Calculated properties

We ran DFT (r2SCAN) on Ca on Hf's site next to S on O's site in monoclinic HfO2 (P21/c) (charge -2, on the O site with 3 Hf at 2.04 to 2.14 Å, atom: Hf with 6 O at 2.06 to 2.22 Å and 1 S at 2.40 Å, 2.4 Å from the defect) and found that its Bader charge of Hf (ground state) is 2.54 e and its change in the Bader charge of Hf (from the perfect crystal) is -0.11 e.